First-principles data

crystal  symmetry  case  functional  remark  result
H-terminated Si(100)-(2×1), one H per dimer atom  -  etch step I(g) → I (on its neighbour Si and a further Si), with the surface's Si-Si parted (the first reaction of I• near the Si-Si back bond of (*Si)2(*SiH)SiI), surface area of 1.18 nm² per cell  RPBE//r²SCAN+rVV10  r2SCAN+rVV10 missed its lab check on barriers; a barrierless path may exist; a lower path may exist; another bond may react more easily; semilocal DFT tends to lower or remove radicals' barriers; the gas has taken charge in one state, which semilocal DFT tends to put too low; the saddle may be that of another motion  intrinsic barrier from the adsorbed state 0.41 eV
product complex for the gas-phase ligand-exchange reaction TiHBr3 + AlH3 → TiH2Br2 + AlH2Br  -  calculated as a singlet  ωB97X-D3(BJ)  -  entropy relative to the separated reactants at 298 K and 1 bar -139.9 J/(mol K); additional inter-reactant Ti–Al bond distance 2.70 angstrom; Mayer bond order of the additional Ti–Al bond between the two reactants 0.47; additional inter-reactant Ti–H bond distance 1.81 angstrom; Mayer bond order of the additional Ti–H bond between the two reactants 0.48; sum of Hirshfeld charges on the atoms of the first reactant -0.10 e
amorphous In-Zn oxide (In:Zn = 1:2)  -  In atom (bonded to 5 O at 2.05 to 2.23 Å), defect-free, quenched sample 4  r²SCAN with semicore states  such values missed their lab check, which had only other elements; a learned potential made the glass; the sign means little, as η is near 1  C_Q (e²qQ/h) of ¹¹⁵In 249 MHz
ZnEt2 on the adsorbate-free Cu(110) surface  -  0.93 intact molecules per nm²  r²SCAN+rVV10  -  shortest Zn(adsorbate)-Cu(surface) bond length 2.44 angstrom; shortest C(adsorbate)-Cu(surface) bond length 2.24 angstrom; largest change in Zn-C bond length on adsorption 0.149 angstrom; largest change in C-H bond length on adsorption 0.011 angstrom
vapor-phase conversion of VCl4 and BH3 into VHCl3 and BH2Cl by exchange of ligands  -  -  CCSD(T)//ωB97X-D3(BJ)  not checked against measurements  enthalpy change from reactants to products at 298 K 33.8 kJ/mol
clean W(110)  -  In atom (bonded to 4 W of the surface) of reacted InCl3 (split into In (on W) and 3 × Cl (on W)), at a coverage of 0.88/nm²  RPBE ΔSCF on r²SCAN+rVV10 geometries  not checked against measurements; other products may be lower  XPS chemical shift of In 3d5/2 vs. In bonded to 3 Cl in InCl3(g) (adsorbate-free surface work function added) -5.14 eV
H2 adsorbed on the Al/Co-terminated (110) surface of CoAl precovered with Al at 14.3 nm⁻²  -  in-plane cell area 0.91 nm²  r²SCAN+rVV10//rev-vdW-DF2  the same calculation in rev-vdW-DF2 missed its lab check on clean surfaces; an adsorbed state may be short-lived; it may split as it lands; the slab's lower magnetic state isn't used  ΔΔE_ads vs. clean surface (positive = weaker binding) -0.01 eV
amorphous InGaO_x (In/Ga = 1/5)  -  Ga atom (bonded to 5 O; 3.76 Å from the defect) at interstitial H (charge +1; as a hydroxyl; nearest metals Ga at 2.3 Å, In at 2.6 Å, Ga at 2.7 Å, In at 2.9 Å and In at 2.9 Å)  HSE06 on r²SCAN geometries  such values missed their lab check; a learned potential made the glass  ⁷¹Ga quadrupolar coupling constant C_Q 22.4 MHz
Si_Ga defect near the interface between amorphous SiO2 and the amorphous InGaZnO4 beneath it  -  a-InGaZnO4 side, 0.7 Å from interface 2, site with 4 O nearest neighbors  HSE06  one site in one model; shallow levels aren't counted  charge state stable throughout the band gap of amorphous InGaZnO4 1 e
(0001)-oriented hexagonal La2O3 with a hydroxylated surface carrying 10.0 OH sites per nm²  -  surface O atom (bonded to 2 H and 2 La; donating 2 H bonds to O; 0.3 Å above the adsorbate-free surface's top heavy atom) beside reacted HBr (split into Br (on La) and H (on O)), at a coverage of 0.83/nm²  r²SCAN ΔSCF on r²SCAN+rVV10 geometries  its lab check passed, but had no case like this; one of several forms of this termination; the surface is metastable, as it has a lower form; other products may be lower; a little less sure, as it converged slowly  O 1s core ionization energy (relative to the vacuum level of the surface with no adsorbate, calibrated using one experimental peak) 536.19 eV
OH-terminated α-cristobalite SiO2(101) with 4.9 single Si-OH groups per nm²  -  band of the O-O stretch of OH bonded to Hf and O (one mode per cell) at the reacting site after the step O-HfCl3* + H2O2 → O-HfCl2(OOH)* + HCl (earlier: HfCl4 binds at O-H and loses Cl as HCl), in-plane cell area of 1.6 nm²  r²SCAN+rVV10  the product may have lower forms  avg. bond length (stretching bonds) 1.483 angstrom; Cartesian harmonic force constant k coupling the two atoms along their bond 21.4 eV/Å²
Ru(EtCp)2 adsorbed on bare GaAs(110)  -  coverage 0.74 per nm², intact  r²SCAN+rVV10  this method missed its lab check  adsorption energy E_ads (negative = exothermic) -0.87 eV
the reaction Ir(MeCp)(cod)* → Ir(cod)* + (MeCp)* on Ir(211) precovered with 7.7 NH per nm²  -  1.82 nm² cell, cod: 1,5-cyclooctadiene  harmonic transition-state theory on RPBE//rev-vdW-DF2  may be too fast, as any rise to the separated fragments isn't counted; the reactant is unbound in this method, so this means little  decadic logarithm of the forward rate coefficient in s⁻¹ at 200 °C -28.0; decadic logarithm of the forward rate coefficient in s⁻¹ at 300 °C -21.5; decadic logarithm of the forward rate coefficient in s⁻¹ at 400 °C -16.9
amorphous GaZnO_x (Ga/Zn = 1/5)  -  Zn atom (bonded to 4 O; 3.69 Å from the defect) at interstitial H (charge -1; as H on metal; nearest metals Zn at 1.6 Å, Zn at 1.7 Å, Zn at 2.4 Å, Zn at 2.4 Å and Zn at 3.0 Å)  LAK on r²SCAN geometries  such values missed their lab check; a learned potential made the glass; usually not the lowest form at this charge; the sign means little, as η is near 1  ⁶⁷Zn C_Q 17.5 MHz
monoclinic ZrO2  P21/c  Ga on Zr's site next to Si on Zr's site, charge 0, spin 1/2, about C1 symmetry, nucleus: O with 1 Si at 1.66 Å and 2 Zr at 2.22 to 2.80 Å, 2.13 Å from the atom with the most spin  DD-PBE0 on HSE06 geometries  a lower, rearranged state exists  isotropic ¹⁷O hyperfine constant A_iso -68.7 MHz; ¹⁷O dipolar hyperfine coupling T (A∥ = a_iso + 2T) -62.9 MHz; nuclear quadrupole coupling constant of ¹⁷O 5.81 MHz; site spin magnetisation (Voronoi-cell integration) 0.378 electrons
the gas-phase dissociation PCl2(NiPr2) → PCl2 + NiPr2  -  -  r²SCAN-D4//ωB97X-D3(BJ)  not checked against measurements  0 K bond dissociation energy 2.76 eV
Ge(100)-(2×1):H with one H per dimer atom  -  etch step F2(g) → 2 F (together on a further Ge), with the surface's Ge-Ge parted (the first reaction of F2 near the Ge-Ge dimer bond of (*Ge)2(*GeH)GeF), simulation cell of 1.28 nm²  HSE06-D3(BJ)//r²SCAN+rVV10  not checked against measurements  product energy relative to the separated reactants -3.76 eV
cubic AlSb  No. 216  PKA on the Sb sublattice, PKA bonded to 4 Al, 144-atom supercell, 0 K, recoil along [-0.08 -1 -0.75], 33° from the direction to a bonded neighbor, impact parameter 0.7 Å relative to the Sb atom 4.3 Å ahead  r²SCAN molecular dynamics  -  maximum kinetic energy of any atom other than the PKA at a recoil energy of 20.6 eV 5.4 eV; maximum kinetic energy of any atom other than the PKA at a recoil energy of 22.6 eV 6.4 eV; maximum kinetic energy of any atom other than the PKA at a recoil energy of 24.8 eV 7.5 eV
β-Ga2O3  C2/m  Be on Ga's site next to F on O's site, in its lowest form at each charge  DD-r²SCAN  not checked against measurements  Ω_rel at q = 0 -5.8 Å³; dE_f/dε for biaxial strain in the (001) plane, tension positive, q = 0 176 meV/%; strain coefficient of the formation energy for uniaxial stress along [100], tension positive, charge state q = 0 41 meV/%
shorted FeCAP made of (001)-oriented Pca21 Hf0.5Zr0.5O2 and (111)-oriented, tantalum-terminated TaN electrodes  -  8 cation planes thick, ordered alloy, rock-salt TaN strained to fit the film, abrupt single-domain model, polarization counted from cubic fluorite, with 1/2 O removed and 1/2 N added for each outermost cation at its top interface, polarized toward the top interface  RPBE on r²SCAN+rVV10 geometries  the same calculation in HSE06 missed its lab check; an electrode reconstructed; a band edge is near the Fermi level in r2SCAN+rVV10, so carriers may spill into the film; electrons in the film probably pin an interface's barrier  n-type Schottky barrier with polarisation pointing away from the interface 0.81 eV; conduction-band offset from the electrode Fermi level (P toward the interface) 0.16 eV; p-type SBH (polarization away from the interface) 3.33 eV; p-type Schottky barrier with polarisation pointing towards the interface 3.98 eV
In2O3 (amorphous)  -  O atom (bonded to 4 In; 3.58 Å from the defect) at interstitial H (charge +1; as a hydroxyl; nearest metals In at 2.6 Å, In at 2.7 Å, In at 2.7 Å, In at 2.9 Å and In at 2.9 Å)  r2SCAN  such values missed their lab check; a learned potential made the glass  NQCC C_Q for ¹⁷O 1.31 MHz; quadrupolar asymmetry 0.83
an O vacancy near the interface of amorphous Al2O3 on β-Ga2O3(-201)  -  3.1 Å into the amorphous Al2O3 from interface 1, at a site bonded to 3 Al  TASK  one site in one model; a metastable level in HSE06; the same calculation in HSE06 missed its lab check  (+1/0) defect level above E_V of β-Ga2O3 3.80 eV
V_O–N pair near the monoclinic HfO2(001)/amorphous SiO2 heterointerface  -  m-HfO2 side of interface 1, defect-interface separation 1.5 Å  HSE06  one site in one model; includes a wider rearrangement of the stack; not checked against measurements  N binding energy at fixed charge state q = +1 (free-atom reference, positive = bound) 4.16 eV
the reaction SiBrCH3* → SiCH3* + Br* on Si-terminated HfSi(210) (axes b < c < a)  -  -  rev-vdW-DF2  not checked against measurements  reaction energy with each species adsorbed separately 0.14 eV
flat-held layered hexagonal ZnO containing Se substituents on 2.08% of anion sites  -  Zn48O47Se supercell, zero stress  HSE06 on r²SCAN+rVV10 geometries  not checked against measurements  VBM position with the wurtzite VBM as zero, anion-aligned 0.09 eV; ΔCBM vs. wurtzite, anion alignment 0.04 eV
amorphous SiOₓ with x = 1.75 (modelled as Si40O70)  -  reaction Si-Si + HBr → Si-Br + H-Si of one molecule with one Si-Si bond, at one 2.3 Å bond picked for a low product, with the attacked Si bonded to 3 O and 1 Si, and the leaving Si to 3 O and 1 Si at angles of 110°, 110° and 111° to the bond  r²SCAN on r²SCAN+rVV10 geometries  not checked against measurements; the glass is a bond-switching model  pre-reaction complex (PRC) formation energy from the free gas molecule and the empty glass host 1.46 eV
clean NiSi(010) (Pnma setting, b the shortest axis)  -  surface Ni atom (bonded to 4 Si, and to N of the adsorbate; 0.2 Å above the adsorbate-free surface's top heavy atom; one of 2 alike) beside intact adsorbed Sn(NMe2)4, at a coverage of 0.44/nm²  PBEsol ΔSCF on r²SCAN+rVV10 geometries  its lab check passed, but had no case like this; the thin slab distorts; the surface is metastable, as it has a lower form; its calibration, in a metal, may not carry over; at best metastable, as a reacted form is lower  binding energy of the Ni 2p3/2 photoemission line (zero at the Fermi level, calibrated using one measured line) 852.97 eV
gas-phase protonolysis Hf(N(CH3)2)4 + H2O2 → Hf(N(CH3)2)3(OOH) + HN(CH3)2  -  -  transition-state theory with Eckart tunneling on PBE0-D3(BJ)//ωB97X-D3(BJ)  the same calculation in ωB97M-V missed its lab check on rates; part of the path wasn't followed, so the barrier may be higher; overstated, as the saddle lies below the reactants  log₁₀ of the rate coefficient in cm³ molecule⁻¹ s⁻¹ at 100 °C in the high-pressure limit -9.4; log₁₀ of the rate coefficient in cm³ molecule⁻¹ s⁻¹ at 200 °C in the high-pressure limit -9.8; log₁₀ of the rate coefficient in cm³ molecule⁻¹ s⁻¹ at 300 °C in the high-pressure limit -10.5; log₁₀ of the rate coefficient in cm³ molecule⁻¹ s⁻¹ at 400 °C in the high-pressure limit -11.1
O_i point defect near the interface of a-HfO2 on a-In2O3  -  0.0 Å into the amorphous HfO2 from interface 1, bonded to 1 Hf + 2 O at charge +2, bonded to 2 Hf + 1 In at charge -2, Fermi level at the VBM of amorphous In2O3, against O2 molecules  HSE06  one site in one model; not checked against measurements  formation energy, charge state +1 -0.20 eV; formation energy, charge state 0 0.80 eV; formation energy, charge state -2 4.53 eV
gas-phase protonolysis TS for Ti(CH3)Cl3 + HI → TiCl3I + CH4  -  on the singlet potential energy surface  ωB97X-D3(BJ)  -  absolute frequency of the imaginary mode 386 1/cm; additional inter-reactant Ti–H bond distance 2.10 angstrom; Mayer bond order of the additional Ti–H bond between the two reactants 0.13; sum of Hirshfeld charges on the atoms of the first reactant -0.06 e
the aqueous cleavage of the Si-O bond of Si(OH)3-OSiH3 (a cluster model of SiO2) by H3PO4  -  no further explicit waters, etchant at 1 mol/L, associative path  r²SCAN-D4/SMD//B3LYP-D4  this method missed its lab check  complexation free energy at 25 °C (reactant complex minus separated reactants) 10.2 kJ/mol; Gibbs free energy difference ΔG at 25 °C of transition state 1 (Si-O formation accompanied by H transfer) with respect to the sum of the isolated reactants 72.5 kJ/mol; Gibbs free energy of the intermediate (adduct) relative to the separated reactants at 25 °C 59.4 kJ/mol; relative free energy of the product complex (PC) at 25 °C, with the sum of the isolated reactants set to zero 21.2 kJ/mol
reaction Al(CH3)2Cl* → Al(CH3)Cl* + CH3* on Al/Ni-terminated NiAl(110) precovered with 2.4 acac per nm²  -  1.64 nm² cell, acac: acetylacetonate  harmonic transition-state theory on RPBE//rev-vdW-DF2  the saddle has no imaginary mode on a rigid slab; may be too fast, as any rise to the separated fragments isn't counted; the reactant is unbound in this method, so this means little  decadic logarithm of the forward rate coefficient in s⁻¹ at 200 °C 5.1; decadic logarithm of the forward rate coefficient in s⁻¹ at 300 °C 6.4; decadic logarithm of the forward rate coefficient in s⁻¹ at 400 °C 7.3